HfO2, o-phase, Pbca, antipolar, epitaxially strained to the (111) plane of the polar phase at +3% biaxial strain, in its own lowest-energy orientation | r²SCAN (remark: not checked against measurements) | shortest edge of the pseudocubic cell 5.084 Å | middle edge of the pseudocubic cell 5.119 Å | longest edge of the pseudocubic cell 5.298 Å
antipolar orthorhombic (Pbca) ZrO2 with Ce on 9.38% of the cation sites, stress-free, one quasi-random Zr29Ce3O64 cell | r2SCAN+rVV10 | shortest edge of the pseudocubic cell 5.075 Å | middle edge of the pseudocubic cell 5.125 Å | longest edge of the pseudocubic cell 5.284 Å
tetragonal (P42/nmc) HfO2:Gd with Gd at a cation-site fraction of 6.25% and compensating V_O at an O-site fraction of 1.56%, lattice-matched to the polar phase's (111) plane under -1% biaxial strain, own minimum-energy orientation, cation disorder from a single Hf30Gd2O63 SQS | GGA-PBEsol (remark: not checked against measurements; the tetragonal cell is distorted, and is tetragonal only on average) | shortest edge of the pseudocubic cell 5.078 Å | middle edge of the pseudocubic cell 5.103 Å | longest edge of the pseudocubic cell 5.148 Å
nonpolar orthorhombic Pbcn polymorph of HfO2 in which La occupies 3.12% and Al occupies 3.12% of the metal sites while vacancies on 1.56% of the O sites maintain electroneutrality, no applied stress, one SQS realization with cell contents Hf30LaAlO63 | r2SCAN+rVV10 (remark: not checked against measurements) | shortest edge of the pseudocubic cell 4.922 Å | middle edge of the pseudocubic cell 5.187 Å | longest edge of the pseudocubic cell 5.654 Å